{"compound": "PtAl2", "space_group": "Fm-3m", "system": "hydrogen trapped by the platinum vacancy, H coordinated by 2 Al", "method": "PBEsol on rescaled r2SCAN geometries", "remark": "not checked against measurements", "interstitial H–vacancy binding energy without zero-point correction (positive = attractive) [eV]": 0.46, "vacancy trap binding energy for the hydrogen interstitial (attraction positive, r2SCAN ZPVE included) [eV]": 0.47}
{"compound": "V2N", "space_group": "P-31m", "system": "hydrogen trapped by the nitrogen vacancy, lowest-energy N site, H coordinated to 6 V", "method": "r2SCAN+rVV10 on rescaled r2SCAN geometries", "remark": "not checked against measurements", "interstitial H–vacancy binding energy without zero-point correction (positive = attractive) [eV]": 0.61, "vacancy trap binding energy for the hydrogen interstitial (attraction positive, r2SCAN ZPVE included) [eV]": 0.60}